{"compound": "α-cristobalite SiO2(101) with 4.9 single silanols per nm²", "system": "etch step (*O)3Si(OCH3) + H2O(g) → (*O)3Si(OH) + CH3OH(g) (H2O replacing OCH3), 1.63 nm² cell", "method": "transition-state theory on r2SCAN+rVV10", "remark": "this method missed its lab check on barriers", "log10 of the rate of crossing the barrier in s⁻¹ (from the gas at 1 Torr, per free site, 250 °C)": -6.7, "log10 of the rate of crossing the barrier in s⁻¹ (from the gas at 1 Torr, per free site, 600 °C)": -3.3, "log10 of the rate constant of crossing the barrier in s⁻¹ (from the adsorbed state, 25 °C)": -13.1, "log10 of the rate constant of crossing the barrier in s⁻¹ (from the adsorbed state, 250 °C)": -2.3, "log10 of the rate constant of crossing the barrier in s⁻¹ (from the adsorbed state, 600 °C)": 3.4}
{"compound": "SnF4(001)", "system": "ligand transfer F* + SiHCl(CH3)2 → Cl* + SiHF(CH3)2, which hands Cl to a top Sn atom (originally bonded to 6 F), 1.65 nm² cell", "method": "transition-state theory on r2SCAN+rVV10", "remark": "this method missed its lab check on barriers; a higher saddle may lie on the way", "log10 of the rate of crossing the barrier in s⁻¹ (from the gas at 1 Torr, per free site, 150 °C)": -4.3, "log10 of the rate of crossing the barrier in s⁻¹ (from the gas at 1 Torr, per free site, 250 °C)": -3.5, "log10 of the rate of crossing the barrier in s⁻¹ (from the gas at 1 Torr, per free site, 350 °C)": -3.0, "log10 of the rate constant of crossing the barrier in s⁻¹ (from the adsorbed state, 150 °C)": 4.2, "log10 of the rate constant of crossing the barrier in s⁻¹ (from the adsorbed state, 250 °C)": 5.9, "log10 of the rate constant of crossing the barrier in s⁻¹ (from the adsorbed state, 350 °C)": 7.0}
{"compound": "alpha-AlF3 (01-12) slab with one surplus AlF3 formula unit on the surface", "system": "ligand transfer F* + SiCl4 → Cl* + SiFCl3, which hands Cl to the added Al atom (originally bonded to 5 F), 1.92 nm² supercell", "method": "transition-state theory on ωB97M-V//r2SCAN+rVV10", "remark": "r2SCAN+rVV10 missed its lab check on barriers; a higher saddle may lie on the way; the barrier may be largely the molecule's release from another site; the products lie above the transition state", "log10 of the rate of crossing the barrier in s⁻¹ (from the gas at 1 Torr, per free site, 150 °C)": -5.2, "log10 of the rate of crossing the barrier in s⁻¹ (from the gas at 1 Torr, per free site, 250 °C)": -3.9, "log10 of the rate of crossing the barrier in s⁻¹ (from the gas at 1 Torr, per free site, 350 °C)": -3.0, "log10 of the rate constant of crossing the barrier in s⁻¹ (from the adsorbed state, 150 °C)": -1.2, "log10 of the rate constant of crossing the barrier in s⁻¹ (from the adsorbed state, 250 °C)": 1.5, "log10 of the rate constant of crossing the barrier in s⁻¹ (from the adsorbed state, 350 °C)": 3.3}
{"compound": "Si(100)-(2×1), with one Cl on each dimer atom", "system": "etch step (*Si)2(*SiCl)GeCl + HCl(g) → (*Si)2GeCl2 + *SiHCl (HCl breaking the Ge-Si dimer bond; Ge in place of the reacting Si atom), 1.18 nm² cell", "method": "transition-state theory on ωB97M-V//r2SCAN+rVV10", "remark": "r2SCAN+rVV10 missed its lab check on barriers; a lower path may exist", "log10 of the rate of crossing the barrier in s⁻¹ (from the gas at 1 Torr, per free site, 25 °C)": -31.5, "log10 of the rate of crossing the barrier in s⁻¹ (from the gas at 1 Torr, per free site, 250 °C)": -16.7, "log10 of the rate of crossing the barrier in s⁻¹ (from the gas at 1 Torr, per free site, 600 °C)": -8.6, "log10 of the rate constant of crossing the barrier in s⁻¹ (from the adsorbed state, 25 °C)": -24.9, "log10 of the rate constant of crossing the barrier in s⁻¹ (from the adsorbed state, 250 °C)": -9.2}
{"compound": "otherwise H-covered 4H-SiC(0001)", "system": "reaction H2(g) + Cl* → H* + HCl(g) (exchange with a surface group; the two bonds swap partners) at a surface Si atom, H adsorbed on a neighbouring Si atom, 0.98 nm² slab cell", "method": "transition-state theory on rev-vdW-DF2//r2SCAN+rVV10", "remark": "not checked against measurements", "log10 of the rate of crossing the barrier in s⁻¹ (from the gas at 1 Torr, per free site, 1100 °C)": -5.0, "log10 of the rate of crossing the barrier in s⁻¹ (from the gas at 1 Torr, per free site, 1350 °C)": -3.5, "log10 of the rate of crossing the barrier in s⁻¹ (from the gas at 1 Torr, per free site, 1600 °C)": -2.4}
{"compound": "AlN(10-10), with one OH on each top Al and one H on each top N", "system": "etch step *Al + *OH + HF(g) → *Al-F + H2O(g) (HF turning OH into H2O), 0.93 nm² cell", "method": "transition-state theory on r2SCAN+rVV10", "remark": "not checked against measurements; the surface is metastable, as it has a lower form", "log10 of the rate of crossing the barrier in s⁻¹ (from the gas at 1 Torr, per free site, 600 °C)": 4.7, "log10 of the rate constant of crossing the barrier in s⁻¹ (from the adsorbed state, 25 °C)": 7.8, "log10 of the rate constant of crossing the barrier in s⁻¹ (from the adsorbed state, 250 °C)": 9.7, "log10 of the rate constant of crossing the barrier in s⁻¹ (from the adsorbed state, 600 °C)": 10.7}
{"compound": "bare α-Al2O3(0001)", "system": "ligand transfer O* + COCl2 → O-COCl* + Cl*, which hands Cl to a top Al atom (originally bonded to 3 O), 1.37 nm² cell", "method": "transition-state theory on RPBE//r2SCAN+rVV10", "remark": "not checked against measurements; the barrier may be largely the molecule's release from another site", "log10 of the rate of crossing the barrier in s⁻¹ (from the gas at 1 Torr, per free site, 150 °C)": -7.1, "log10 of the rate of crossing the barrier in s⁻¹ (from the gas at 1 Torr, per free site, 250 °C)": -5.6, "log10 of the rate of crossing the barrier in s⁻¹ (from the gas at 1 Torr, per free site, 350 °C)": -4.5, "log10 of the rate constant of crossing the barrier in s⁻¹ (from the adsorbed state, 150 °C)": 2.5, "log10 of the rate constant of crossing the barrier in s⁻¹ (from the adsorbed state, 250 °C)": 4.5, "log10 of the rate constant of crossing the barrier in s⁻¹ (from the adsorbed state, 350 °C)": 5.8}
{"compound": "clean Ge-terminated Si(001)-(2×1)", "system": "reaction Ge2H6(g) → GeH3* + GeH3* (dissociative adsorption; the two halves go to facing atoms of two dimer rows) at whichever two nearby dimer atoms give the lowest path (bare Ge and bare Ge), 2.36 nm² supercell", "method": "transition-state theory on RPBE//r2SCAN+rVV10", "remark": "r2SCAN+rVV10 missed its lab check on barriers", "log10 of the rate of crossing the barrier in s⁻¹ (from the gas at 1 Torr, per free site, 400 °C)": -6.5, "log10 of the rate of crossing the barrier in s⁻¹ (from the gas at 1 Torr, per free site, 600 °C)": -4.6, "log10 of the rate of crossing the barrier in s⁻¹ (from the gas at 1 Torr, per free site, 800 °C)": -3.4, "log10 of the rate of crossing the barrier in s⁻¹ (from the gas at 1 Torr, per free site, 1000 °C)": -2.5}
{"compound": "Ge(100)-(2×1), with one Cl on each dimer atom", "system": "etch step (*Ge)GeCl3 + H(g) → *Ge• + GeHCl3(g) (H• breaking the last Ge-Ge back bond; once the site has reacted with 2 Cl2), 1.28 nm² cell", "method": "transition-state theory on HSE06-D3(BJ)//r2SCAN+rVV10 with a CCSD(T) cluster correction", "remark": "this method missed its lab check on barriers; includes the strain of a crowded layer; semilocal DFT tends to lower or remove radicals' barriers", "log10 of the rate of crossing the barrier in s⁻¹ (from the gas at 1 Torr, per free site, 25 °C)": -3.0, "log10 of the rate of crossing the barrier in s⁻¹ (from the gas at 1 Torr, per free site, 250 °C)": 0.5, "log10 of the rate of crossing the barrier in s⁻¹ (from the gas at 1 Torr, per free site, 600 °C)": 2.4}
{"compound": "unpassivated clean GaAs(110) surface", "system": "reaction Zn(CH3)2(g) → ZnCH3* + CH3* (dissociative adsorption; ZnCH3 goes to the As atom and CH3 to the Ga atom) at two bonded surface atoms (bare Ga and bare As), 1.35 nm² supercell", "method": "transition-state theory on ωB97M-V//r2SCAN+rVV10", "remark": "r2SCAN+rVV10 missed its lab check on barriers; a barrierless path may exist; a lower path may exist", "log10 of the rate of crossing the barrier in s⁻¹ (from the gas at 1 Torr, per free site, 400 °C)": 4.6, "log10 of the rate of crossing the barrier in s⁻¹ (from the gas at 1 Torr, per free site, 550 °C)": 4.1, "log10 of the rate of crossing the barrier in s⁻¹ (from the gas at 1 Torr, per free site, 700 °C)": 3.8}
{"compound": "clean Si(001)-(2×1) with one Ga atom in the nearest equivalent top-layer site not bonded to the reaction site", "system": "reaction Si2H6(g) → Si2H5* + H* (dissociative adsorption) at the two atoms of one dimer (bare Si and bare Si), 2.36 nm² supercell", "method": "transition-state theory on HSE06-D3(BJ)//r2SCAN+rVV10", "remark": "r2SCAN+rVV10 missed its lab check on barriers", "log10 of the rate of crossing the barrier in s⁻¹ (from the gas at 1 Torr, per free site, 600 °C)": 4.1, "log10 of the rate of crossing the barrier in s⁻¹ (from the gas at 1 Torr, per free site, 800 °C)": 3.6, "log10 of the rate of crossing the barrier in s⁻¹ (from the gas at 1 Torr, per free site, 1000 °C)": 3.3, "log10 of the rate constant of crossing the barrier in s⁻¹ (from the adsorbed state, 400 °C)": 10.1, "log10 of the rate constant of crossing the barrier in s⁻¹ (from the adsorbed state, 600 °C)": 10.4, "log10 of the rate constant of crossing the barrier in s⁻¹ (from the adsorbed state, 800 °C)": 10.5}
{"compound": "β-Si3N4(10-10) surface with 4.5 NH2/nm² and 4.5 NH/nm²", "system": "reaction NH2* + H2S → SH* + NH3 (surface group's replacement), 1.32 nm² supercell", "method": "transition-state theory on rev-vdW-DF2//r2SCAN+rVV10", "remark": "not checked against measurements", "log10 of the rate of crossing the barrier in s⁻¹ (from the gas at 1 Torr, per free site, 100 °C)": -6.6, "log10 of the rate of crossing the barrier in s⁻¹ (from the gas at 1 Torr, per free site, 200 °C)": -4.9, "log10 of the rate of crossing the barrier in s⁻¹ (from the gas at 1 Torr, per free site, 300 °C)": -3.8, "log10 of the rate of crossing the barrier in s⁻¹ (from the gas at 1 Torr, per free site, 400 °C)": -3.0, "log10 of the rate constant of crossing the barrier in s⁻¹ (from an intermediate, 100 °C)": -1.1, "log10 of the rate constant of crossing the barrier in s⁻¹ (from an intermediate, 200 °C)": 1.7}
{"compound": "bare m-HfO2(001) surface", "system": "etch step *HfCl + HCl(g) → *HfCl-Cl + H (on 1 O) (HCl splitting its H-Cl bond; once the site has reacted with 1 HCl), 1.06 nm² supercell", "method": "transition-state theory on RPBE//r2SCAN+rVV10", "remark": "not checked against measurements; the surface is metastable, as it has a lower form", "log10 of the rate of crossing the barrier in s⁻¹ (from the gas at 1 Torr, per free site, 25 °C)": -5.5, "log10 of the rate of crossing the barrier in s⁻¹ (from the gas at 1 Torr, per free site, 250 °C)": -2.1, "log10 of the rate of crossing the barrier in s⁻¹ (from the gas at 1 Torr, per free site, 600 °C)": -0.3}
{"compound": "clean Si–Co–Si-terminated CoSi2(111)", "system": "etch step HCl(g) → Cl (on 1 Si) + H (on 1 Co and 1 Si) (HCl breaking its H-Cl bond), 1.10 nm² supercell", "method": "transition-state theory on RPBE//r2SCAN+rVV10", "remark": "not checked against measurements", "log10 of the rate of crossing the barrier in s⁻¹ (from the gas at 1 Torr, per free site, 25 °C)": -3.5, "log10 of the rate of crossing the barrier in s⁻¹ (from the gas at 1 Torr, per free site, 250 °C)": -0.6, "log10 of the rate of crossing the barrier in s⁻¹ (from the gas at 1 Torr, per free site, 600 °C)": 1.1}
{"compound": "fluorinated (-111) surface of monoclinic ZrO2 with 18.0 F atoms per nm²", "system": "ligand transfer F* + Hacac → acac* + HF, which hands acac to a top Zr atom (originally bonded to 5 F and 3 O), 1.33 nm² supercell", "method": "transition-state theory on r2SCAN+rVV10", "remark": "this method missed its lab check on barriers; the barrier may be largely the molecule's release from another site; the products lie above the transition state; the starting site has a lower form; the surface is metastable, as it has a lower form", "log10 of the rate of crossing the barrier in s⁻¹ (from the gas at 1 Torr, per free site, 250 °C)": 0.8, "log10 of the rate of crossing the barrier in s⁻¹ (from the gas at 1 Torr, per free site, 350 °C)": 0.5, "log10 of the rate constant of crossing the barrier in s⁻¹ (from the adsorbed state, 150 °C)": 0.4, "log10 of the rate constant of crossing the barrier in s⁻¹ (from the adsorbed state, 250 °C)": 2.7, "log10 of the rate constant of crossing the barrier in s⁻¹ (from the adsorbed state, 350 °C)": 4.2}
{"compound": "hydrogen-covered Si(001)-(2×1) surface, apart from the reaction site, with one antimony atom directly underneath that site", "system": "reaction Si2H6(g) → SiH3* + SiH3* (dissociative adsorption) at the two atoms of one dimer (bare Si and bare Si), 2.36 nm² supercell", "method": "transition-state theory on r2SCAN+rVV10", "remark": "this method missed its lab check on barriers; a lower path may exist", "log10 of the rate of crossing the barrier in s⁻¹ (from the gas at 1 Torr, per free site, 400 °C)": -5.8, "log10 of the rate of crossing the barrier in s⁻¹ (from the gas at 1 Torr, per free site, 600 °C)": -4.0, "log10 of the rate of crossing the barrier in s⁻¹ (from the gas at 1 Torr, per free site, 800 °C)": -2.8, "log10 of the rate of crossing the barrier in s⁻¹ (from the gas at 1 Torr, per free site, 1000 °C)": -2.0, "log10 of the rate constant of crossing the barrier in s⁻¹ (from the adsorbed state, 400 °C)": 1.9, "log10 of the rate constant of crossing the barrier in s⁻¹ (from the adsorbed state, 600 °C)": 4.3}
{"compound": "YF3(010)", "system": "ligand transfer F* + SiCl2(CH3)2 → Cl* + SiFCl(CH3)2, which hands Cl to a top Y atom (originally bonded to 8 F), 1.66 nm² cell", "method": "transition-state theory on RPBE//r2SCAN+rVV10", "remark": "r2SCAN+rVV10 missed its lab check on barriers; a higher saddle may lie on the way; the saddle covers only a later part of the step", "log10 of the rate of crossing the barrier in s⁻¹ (from the gas at 1 Torr, per free site, 150 °C)": -14.2, "log10 of the rate of crossing the barrier in s⁻¹ (from the gas at 1 Torr, per free site, 250 °C)": -11.3, "log10 of the rate of crossing the barrier in s⁻¹ (from the gas at 1 Torr, per free site, 350 °C)": -9.4}
{"compound": "bare MgO(100)", "system": "etch step Br2(g) → Br (on 1 Mg) + Br (on 1 O) (Br2 breaking its Br-Br bond), 1.41 nm² cell", "method": "transition-state theory on rev-vdW-DF2//r2SCAN+rVV10", "remark": "not checked against measurements", "log10 of the rate of crossing the barrier in s⁻¹ (from the gas at 1 Torr, per free site, 250 °C)": -0.9, "log10 of the rate of crossing the barrier in s⁻¹ (from the gas at 1 Torr, per free site, 600 °C)": 0.5, "log10 of the rate constant of crossing the barrier in s⁻¹ (from the adsorbed state, 25 °C)": -6.3, "log10 of the rate constant of crossing the barrier in s⁻¹ (from the adsorbed state, 250 °C)": 1.9, "log10 of the rate constant of crossing the barrier in s⁻¹ (from the adsorbed state, 600 °C)": 6.3}
{"compound": "hydroxylated (110) face of rutile SnO2 with 4.7 terminal OH and 4.7 bridging OH per nm²", "system": "reaction OH* + CF3COOH → O2CCF3* + H2O (surface group's replacement), 1.29 nm² supercell", "method": "transition-state theory on ωB97M-V//r2SCAN+rVV10", "remark": "not checked against measurements; sensitive to the slab's thickness", "log10 of the rate of crossing the barrier in s⁻¹ (from the gas at 1 Torr, per free site, 100 °C)": -2.4, "log10 of the rate of crossing the barrier in s⁻¹ (from the gas at 1 Torr, per free site, 200 °C)": -2.0, "log10 of the rate of crossing the barrier in s⁻¹ (from the gas at 1 Torr, per free site, 300 °C)": -1.7, "log10 of the rate of crossing the barrier in s⁻¹ (from the gas at 1 Torr, per free site, 400 °C)": -1.5, "log10 of the rate constant of crossing the barrier in s⁻¹ (from the adsorbed state, 100 °C)": -0.3, "log10 of the rate constant of crossing the barrier in s⁻¹ (from the adsorbed state, 200 °C)": 2.3}
{"compound": "2×2-reconstructed InN(0001) surface with N adatoms and H coverage", "system": "reaction H(g) + H* → H2(g) (abstraction by a radical) at a surface N adatom, 1.30 nm² supercell", "method": "transition-state theory on r2SCAN+rVV10", "remark": "this method missed its lab check on barriers", "log10 of the rate of crossing the barrier in s⁻¹ (from the gas at 1 Torr, per free site, 400 °C)": 4.6, "log10 of the rate of crossing the barrier in s⁻¹ (from the gas at 1 Torr, per free site, 550 °C)": 4.8, "log10 of the rate of crossing the barrier in s⁻¹ (from the gas at 1 Torr, per free site, 700 °C)": 5.0}
{"compound": "2×2-reconstructed GaN(0001) surface with N adatoms and H coverage", "system": "reaction Ga(CH3)3(g) + H* → Ga(CH3)2* + CH4(g) (exchange with a surface group; the molecule's C atom bonds to the surface group's H atom, and the rest of the molecule stays on the surface) at a surface N adatom, 1.05 nm² supercell", "method": "transition-state theory on HSE06-D3(BJ)//r2SCAN+rVV10", "remark": "not checked against measurements; a lower path may exist", "log10 of the rate of crossing the barrier in s⁻¹ (from the gas at 1 Torr, per free site, 700 °C)": -1.7, "log10 of the rate of crossing the barrier in s⁻¹ (from the gas at 1 Torr, per free site, 900 °C)": -1.2, "log10 of the rate of crossing the barrier in s⁻¹ (from the gas at 1 Torr, per free site, 1100 °C)": -0.8}
{"compound": "TiN(111), with a full layer of O in the places of the next N, and H on one O in three", "system": "etch step *Ti + *OH + HCl(g) → *Ti-Cl + H2O(g) (HCl turning OH into H2O), 0.93 nm² supercell", "method": "transition-state theory on r2SCAN+rVV10", "remark": "not checked against measurements; a lower path may exist; a structure isn't fully relaxed; a surface atom is also pulled from its site; the products lie above the transition state", "log10 of the rate of crossing the barrier in s⁻¹ (from the gas at 1 Torr, per free site, 25 °C)": -28.6, "log10 of the rate of crossing the barrier in s⁻¹ (from the gas at 1 Torr, per free site, 250 °C)": -15.1, "log10 of the rate of crossing the barrier in s⁻¹ (from the gas at 1 Torr, per free site, 600 °C)": -7.8, "log10 of the rate constant of crossing the barrier in s⁻¹ (from the adsorbed state, 25 °C)": -28.4, "log10 of the rate constant of crossing the barrier in s⁻¹ (from the adsorbed state, 250 °C)": -10.6, "log10 of the rate constant of crossing the barrier in s⁻¹ (from the adsorbed state, 600 °C)": -1.2}
{"compound": "hydroxylated In2O3 (bixbyite) (111), 3.4 bridging OH/nm^2", "system": "reaction O-H* + ZnMe2 → O-ZnMe* + CH4 (first ligand exchange), 1.78 nm² supercell", "method": "transition-state theory on ωB97M-V//r2SCAN+rVV10", "remark": "r2SCAN+rVV10 missed its lab check on barriers", "log10 of the rate of crossing the barrier in s⁻¹ (from the gas at 1 Torr, per free site, 200 °C)": 2.2, "log10 of the rate of crossing the barrier in s⁻¹ (from the gas at 1 Torr, per free site, 300 °C)": 2.2, "log10 of the rate of crossing the barrier in s⁻¹ (from the gas at 1 Torr, per free site, 400 °C)": 2.2, "log10 of the rate constant of crossing the barrier in s⁻¹ (from an intermediate, 100 °C)": 0.4, "log10 of the rate constant of crossing the barrier in s⁻¹ (from an intermediate, 200 °C)": 3.1, "log10 of the rate constant of crossing the barrier in s⁻¹ (from an intermediate, 300 °C)": 4.9}
{"compound": "H-passivated Si0.75Ge0.25(001)-(2×1) strained to the Si lattice constant (−1.0%)", "system": "reaction Si3H8(g) + H* → SiH3* + Si2H6(g) (exchange with a surface group; the molecule's Si atom gives one of its own H atoms to the leaving group, and takes the surface's) at a surface Si atom, 2.36 nm² supercell", "method": "transition-state theory on RPBE//r2SCAN+rVV10", "remark": "not checked against measurements; one random arrangement of the alloy", "log10 of the rate of crossing the barrier in s⁻¹ (from the gas at 1 Torr, per free site, 400 °C)": -14.4, "log10 of the rate of crossing the barrier in s⁻¹ (from the gas at 1 Torr, per free site, 600 °C)": -10.6, "log10 of the rate of crossing the barrier in s⁻¹ (from the gas at 1 Torr, per free site, 800 °C)": -8.2, "log10 of the rate of crossing the barrier in s⁻¹ (from the gas at 1 Torr, per free site, 1000 °C)": -6.6}